Calculated properties

Task: estimate the PBEsol on HSE06 geometries result for an N vacancy (charge +3; 6.1 Å into the Al0.25Ga0.75N from the interface at the Ga face (0001) of GaN; nearest its centre are Al at 2.4 Å, Ga at 2.4 Å and Ga at 2.4 Å) in a stack of fully strained Al₀.₂₅Ga₀.₇₅N on (0001) GaN (remark: atoms' shifts narrowly missed their lab check; one small model of the interface; the alloy is an ordered stand-in).
Answer: initial-state N 1s core-level binding-energy shift from the defect, 3-atom mean at 3.2 Å from the defect's centre, sort ranked 3rd highest in value of 3 there 1.18 eV, defect-induced initial-state N 1s core-level shift averaged over 2 atoms at 3.2 Å from the defect centre, 2nd highest of the 3 groups at that distance 1.31 eV, initial-state N 1s binding-energy shift caused by the defect (mean over 2 atoms 3.2 Å from the defect's centre, the highest in value of 3 sorts there) 1.40 eV and mean initial-state N 1s core-level shift (CLS) in binding energy due to the defect for 2 atoms at 3.3 Å from its centre 1.31 eV

Q: What does PBEsol on HSE06 geometries give for interstitial O (charge +1; spin moment 1 μB; 2.9 Å into the amorphous Si3N4 from the interface; nearest its centre are O at 0.0 Å, Si at 1.6 Å and Si at 1.6 Å) in a stack of SiO₂/Si₃N₄ interface (remark: atoms' shifts narrowly missed their lab check; one small model of the interface; atoms move off their sites)?
A: The change in N 1s binding energy on introducing the defect (initial-state model, single-atom value, highest among 3 kinds of site 2.7 Å from the defect centre) is 1.46 eV, the defect-induced N 1s core-level binding-energy shift without final-state effects, for an individual atom 3.0 Å from the defect centre is 0.33 eV, the defect-induced O 1s core-level binding-energy shift without final-state effects, for an individual atom 3.0 Å from the defect centre is 0.26 eV, the initial-state Si 2p BE shift due to the defect for the atom with the lower of 2 distinct values 3.2 Å from its center is 0.11 eV, the defect-induced Si 2p core-level binding energy shift (initial-state approximation, single atom at 3.2 Å from the defect centre, higher-valued of 2 groups there) is 0.80 eV and the initial-state Si 2p BE shift due to the defect for the atom with the lower of 2 distinct values 3.4 Å from its center is 0.18 eV.